DFT results

When β-Ga2O3 (C2/m) with I on 2.78% of the O sites (1.6×10²¹ cm⁻³) (periodic array of neutral dopants, site beside 3 Ga (1 of them tetrahedral), at the undoped r2SCAN lattice) is calculated with r2SCAN (remark: the same calculation in HSE06 missed its lab check; forms that distort the whole host were lower), the change from spin-orbit coupling in the optical effective mass (undoped host with as many electrons in rigid bands) is 0.0 %. When the band of the O-H stretch of OH bonded to three In (3 modes per cell) at the reacting site before the step O-H* + HfCl4 → O-HfCl3* + HCl on hydroxylated bixbyite-type In2O3(111) (3.4 bridging OH nm⁻²) (1.8 nm² supercell) is calculated with rev-vdW-DF2, the mean length of the stretching bonds is 0.974 Å. When *CH3N(CH3)CH2CNCH3 → *CH3NCCH2 + *N(CH3)2 on the Si-terminated (111) facet of CoSi2 is calculated with harmonic transition-state theory on optB88-vdW//rev-vdW-DF2 (remark: the same calculation in rev-vdW-DF2 missed its lab check on barriers), the log10 of the forward rate constant in s⁻¹ (200 °C) is 6.9, the log10 of the forward rate constant in s⁻¹ (300 °C) is 8.1, the log10 of the forward rate constant in s⁻¹ (400 °C) is 9.0 and the log10 of the backward rate constant in s⁻¹ (300 °C, per site at unit coverages) is 4.0. When a P substitutional on N in beta-trisilicon tetranitride (P63/m, #176) (6h N site, charge +1, 1 unpaired electron, no free-carrier scattering, 1e20 defects/cm³) is calculated with PBEsol (partly with r2SCAN force constants) + T-matrix and Boltzmann transport (remark: the same calculation in r2SCAN missed its lab check on dopants that give free carriers; the defect's scattering is probably a little low; leaves out scattering by the defect's spin or reorientation; this method makes the pure crystal's conductivity far too high; rough, as an atom is too loosely held to be harmonic), the lattice thermal conductivity at 300 K (perpendicular to c) is 48.8 W/(m K) and the lattice thermal conductivity at 300 K (along c) is 91.4 W/(m K). When a C atom (in C8H8O2Ru; bonded to H, 2 C and Ru; one of 2 alike) of reacted tricarbonyl(1,3-cyclohexadiene)ruthenium (split into C8H8O2Ru (on Mo and O) and CO (on Mo)) on Mo(110) with half a monolayer of O adsorbed at three-fold hollows in a (2×1) pattern (adsorbed at a surface density of 0.89 × 10¹⁴ per cm²) is calculated with PBEsol ΔSCF on r2SCAN+rVV10 geometries (remark: its lab check passed, but had no case like this; other products may be lower), the core-level C 1s binding energy (from the Fermi level, calibrated to one measured line) is 283.80 eV. When a Ga atom (bonded to 4 O; 2.82 Å from the defect) at interstitial H (charge -1; as H on metal; nearest metals Zn at 1.7 Å, Ga at 1.9 Å, Ga at 2.5 Å, Ga at 2.8 Å and Zn at 3.1 Å) in amorphous In-Ga-Zn-O (In:Ga:Zn = 1:2:1) is calculated with r2SCAN (remark: not checked against measurements; a learned potential made the glass; usually not the lowest form at this charge; includes a lasting rearrangement of the glass; without the cell's charged background, about 0.2 eV higher per unit of positive charge; with the core hole its sign may differ), the initial-state Ga 1s binding-energy shift (relative to its element's mean in the defect-free film) is -0.38 eV and the initial-state Ga 1s binding-energy shift (relative to the same atom without the defect) is 0.02 eV. We ran r2SCAN on a Zn atom (bonded to 4 O; 3.74 Å from the defect) at interstitial H (charge -1; as a hydroxyl; nearest metals In at 2.4 Å, In at 2.5 Å, Ga at 2.9 Å, Ga at 2.9 Å and In at 3.1 Å) in amorphous In-Ga-Zn-O (In:Ga:Zn = 4:2:3) (remark: such values missed their lab check; a learned potential made the glass; it may ionize in a larger cell; metals trap two of the electrons, and in HSE06 such forms are almost never as stable as charge +1; includes a lasting rearrangement of the glass) and found that its quadrupole coupling C_Q of ⁶⁷Zn is -23.7 MHz and its field-gradient asymmetry η is 0.59. When an O atom (bonded to 2 In and 1 Zn; 3.75 Å from the defect) at an O vacancy holding two H (charge +2; as one H on metal and a hydroxyl; the missing O was bonded to 2 In, 1 Ga and 1 Zn; nearest metals Zn at 1.9 Å, In at 2.2 Å, Ga at 2.4 Å, In at 2.6 Å and Zn at 3.2 Å) in amorphous In-Ga-Zn-O (In:Ga:Zn = 2:1:2) is calculated with r2SCAN (remark: such values missed their lab check; a learned potential made the glass), the quadrupole coupling C_Q of ¹⁷O is 5.02 MHz and the field-gradient asymmetry η is 0.14. We ran r2SCAN + T-matrix and Boltzmann transport on substitutional Cd in diamond-cubic germanium (q = -2, without phonon-carrier scattering) (remark: this method missed its lab check on dopants that give free carriers) and found that its lattice thermal conductivity at 300 K (1e17 defects/cm³) is 60.3 W/(m K), its lattice thermal conductivity at 300 K (1e18 defects/cm³) is 59.3 W/(m K), its lattice thermal conductivity at 300 K (1e19 defects/cm³) is 53.1 W/(m K), its lattice thermal conductivity at 300 K (1e20 defects/cm³) is 36.3 W/(m K) and its lattice thermal conductivity at 300 K (1e21 defects/cm³) is 16.3 W/(m K). When SiClN(CH3)2* dissociation to SiN(CH3)2* + Cl* on Si-terminated RhSi(011), a MnP-type structure indexed with b < a < c is calculated with harmonic transition-state theory on rev-vdW-DF2 (remark: this method missed its lab check on barriers; no saddle, as the path falls straight to the products), the log10 of the forward rate constant in s⁻¹ (200 °C) is 9.4, the log10 of the forward rate constant in s⁻¹ (300 °C) is 10.2, the log10 of the forward rate constant in s⁻¹ (400 °C) is 10.7 and the log10 of the backward rate constant in s⁻¹ (300 °C, per site at unit coverages) is 12.5. When gaseous WO2(NH2) (name: amidodioxotungsten) is calculated with CCSD(T)//ωB97X-D3(BJ) (remark: not checked against measurements), the vertical ionization energy is 9.12 eV, the adiabatic ionization energy is 8.58 eV, the vertical electron affinity is 1.71 eV, the adiabatic electron affinity is 1.91 eV and the anion vertical detachment energy is 1.93 eV. When the aqueous cleavage of the Si-Si bond of Si(NH2)3-SiH3 (a cluster model of silicon-rich nitride) by HF (extra explicit waters: 3, etchant: 1 M, mechanism: associative) is calculated with r2SCAN-D4/SMD//B3LYP-D4 (remark: this method missed its lab check), the Gibbs energy of the third intermediate relative to the separated reactants (adduct, 25 °C) is -64.7 kJ/mol, the Gibbs energy of the fourth transition state relative to the separated reactants (Si-F forms, 25 °C) is -16.5 kJ/mol, the Gibbs energy of the fourth intermediate relative to the separated reactants (adduct, 25 °C) is -57.1 kJ/mol, the Gibbs energy of the fifth transition state relative to the separated reactants (Si-Si breaks, 25 °C) is -17.4 kJ/mol, the Gibbs energy of the fifth intermediate relative to the separated reactants (with the bond broken and a new group on the center, 25 °C) is -65.9 kJ/mol and the Gibbs energy of the sixth transition state relative to the separated reactants (H transfer, 25 °C) is -67.9 kJ/mol. We ran HSE06 on r2SCAN geometries on a Zn atom (neighbours O at 2.00, 2.02, 2.03, 2.10 and 2.17 Å; H at 1.83 Å; nearest metal Ga at 2.75 Å; 1.83 Å from the defect) at interstitial H (charge 0; as H on metal; nearest metals Zn at 1.8 Å, In at 2.4 Å, Ga at 2.7 Å, In at 3.0 Å and Ga at 3.1 Å) in amorphous In-Ga-Zn-O (In:Ga:Zn = 10:1:1) (remark: a learned potential made the glass; this form is never the stable one in HSE06) and found that its net s spin on the atom (in its PAW sphere) is -0.005 electrons, its net p spin on the atom (in its PAW sphere) is 0.003 electrons and its net d spin on the atom (in its PAW sphere) is 0.042 electrons. When hexagonal zirconium boride (P6/mmm, #191) (AlB2 structure, sheared on the (11-20) plane in the [0001] direction, all other stresses zero) is calculated with r2SCAN (remark: past the first instability in r2SCAN), the strain normal to the plane (at 24.5% shear strain) is 5.3 %, the strain normal to the plane (at 28% shear strain) is 7.1 %, the strain normal to the plane (at 31.5% shear strain) is 9.3 % and the strain normal to the plane (at 35% shear strain) is 11.9 %. We ran DD-r2SCAN on the Zn vacancy in wurtzite zinc monoxide (P63mc, #186) (most stable geometry for each charge state) (remark: not checked against measurements) and found that its relaxation volume (charge -2, Fermi level at the valence band top) is 1.3 Å³, its relaxation volume (charge -2, Fermi level at the conduction band bottom) is -3.6 Å³, its slope of the formation energy with tensile biaxial strain in the (001) plane (charge -2, Fermi level at the valence band top) is -23 meV/% and its slope of the formation energy with tensile strain under uniaxial stress along [100] (charge -2, Fermi level at the valence band top) is -6 meV/%. When the recoil ejection of H from the surface of α-cristobalite SiO2(101) with 4.9 single silanols per nm² (7.426 eV H recoil perpendicular to and away from the surface, outermost site, 1 H–O surface bond, cell area 1.63 nm², 0 K, one run) is calculated with r2SCAN molecular dynamics, the greatest force pulling the H back is 5.49 eV/Å, the rise of the H at the greatest force is 0.97 Å, the angle of its flight from the normal (as the H comes clear) is 67 degrees, the kinetic energy of its lateral motion (as the H comes clear) is 1.40 eV, the kinetic energy of the slab (as the H comes clear) is 0.12 eV and the largest displacement in the slab (as the H comes clear) is 0.18 Å. We ran PBEsol on the P21/c monoclinic phase of ZrO2 with Ge dopants occupying 9.38% of cation sites (fully relaxed, single Zr29Ge3O64 SQS) (remark: not checked against measurements) and found that its shortest edge of the pseudocubic cell is 5.105 Å, its middle edge of the pseudocubic cell is 5.132 Å and its longest edge of the pseudocubic cell is 5.347 Å. We ran scalar-relativistic r2SCAN on a pair of neutral Mg and Sb atoms in vacuum (lowest state identified, spin-unrestricted SCF) and found that its net number of unpaired spins (2 Å apart) is 1, its net number of unpaired spins (2.2 Å apart) is 1, its net number of unpaired spins (2.4 Å apart) is 1 and its net number of unpaired spins (2.6 Å apart) is 3. When the gas-phase reaction NH2CH2CH2NH2 → CH2CHNH2 + NH3 is calculated with PBE0-D3(BJ), the magnitude of the transition state's imaginary frequency is 941 cm-1, the C-H distance in the transition state (breaking bond) is 1.804 Å, the C-N distance in the transition state (breaking bond) is 1.556 Å and the N-H distance in the transition state (forming bond) is 1.126 Å. When the reaction HfCl4 → HfCl3* + Cl* at a full inhibitor layer of butanethiol (bound by BuSH + OH* → C4H9S* + H2O; 5.2 per nm²), less one molecule per cell, on non-crystalline InGaZnO4 with 6.9 surface OH groups per square nanometer (1.16 nm² surface unit cell) is calculated with HSE06-D3(BJ)//r2SCAN+rVV10 (remark: not checked against measurements; from a constrained structure, not a true saddle; one patch of a glass that a learned potential made; the slab has a lower form; the top may be a constrained point on the way into the layer), the transition-state energy (relative to the separated reactants) is -0.53 eV and the shift of the transition-state energy by the inhibitor (inhibited less uninhibited surface, each at its best site) is 1.33 eV. When the aqueous cleavage of the B-O bond of [B(OH)F2-OSiH3]⁻ (a cluster model of borosilicate glass) by water (helped by H3PO4) (dissociative mechanism, 3 additional explicit waters, etchant concentration 1 mol/L) is calculated with ωB97M-V/C-PCM//B3LYP-D4 (remark: this method missed its lab check; the change with temperature is unreliable), the log10 of the Eyring rate per bond in s⁻¹ (80 °C, 1 mol/L of etchant) is 0.6 and the log10 of the Eyring rate per bond in s⁻¹ (160 °C, 1 mol/L of etchant) is 1.1. We ran PBE0-D3(BJ) on gaseous [IrCl(PF3)2]2 and found that its Ir-Cl distance (centre to ligand) is 2.388 Å, its Ir-P distance (centre to ligand) is 2.125 Å, its intrinsic atomic orbital charge on the central Ir is -0.08 e, its Bader charge on the central Ir is 0.12 e and its distance between the two central atoms is 3.601 Å. We ran RPBE-D3//r2SCAN+rVV10 on HBr on AlN(0001) terminated by a 3:1 mix of NH2 and NH3 on the top Al atoms (adsorbed without dissociation, 1.00/nm²) (remark: not checked against measurements; the slab has an unscreened polarization field; at best metastable, as a reacted form is lower in r2SCAN+rVV10) and found that its adsorption energy (negative if bound) is -0.22 eV. We ran optB88-vdW//rev-vdW-DF2 on H atom transfer from adsorbed CH2CHCH to the Si-terminated (112) surface of tetragonal MoSi2, leaving CHCHCH* (remark: not checked against measurements) and found that its reaction energy (each species adsorbed separately) is 0.29 eV.